Crystal, Symmetry, Case, Method, Remark, Change of the net moment by a vacancy [μB]
CrVS₃, "P2₁/m, no. 11", neutral vanadium-site vacancy (v_{V}), r2SCAN meta-GGA, -, 5
Sr₃GaTe₄, "R-3m, no. 166", neutral Te-site vacancy (V_{Te}), r2SCAN meta-GGA, -, 0.00
Rb2CoTe3O12, P4332, neutral O vacancy, r2SCAN+U, -, 2
CoGeTeO6, P312, neutral O vacancy, r2SCAN meta-GGA, -, 0.00
KAgSe, "P6₃/mmc, no. 194", neutral K-site vacancy (V_{K}), r2SCAN meta-GGA, -, 0.00
CaZr₂₀Nb₆N₂₇, "C2/m, no. 12", neutral N-site vacancy (V_{N}), r2SCAN meta-GGA, -, 0.00
V₂Mo₃O₁₂, "P2₁/c, no. 14", neutral Mo-site vacancy (v_{Mo}), r2SCAN+rVV10, -, 6.09
Lu₂Zn₆Th₂O₆S₇, "P-4m2, no. 115", neutral O-site vacancy (V_{O}), r2SCAN meta-GGA, -, 0.00
KDyP₂O₇·2H₂O, "P2₁/c, no. 14", neutral O-site vacancy (V_{O}), r2SCAN meta-GGA, 4f moments left out, 0.00
Ca₉Ni₈FeO₁₈, "C2/m, no. 12", neutral Ni-site vacancy (V_{Ni}), r2SCAN+U, -, 2
MgAl₂Ge₂N₄, "P-3m1, no. 164", neutral Ge-site vacancy (V_{Ge}), r2SCAN meta-GGA, -, 2
CaHfGe₂Se₆, "R3, no. 146", neutral Se-site vacancy (V_{Se}), HSE06+D3, -, 0.00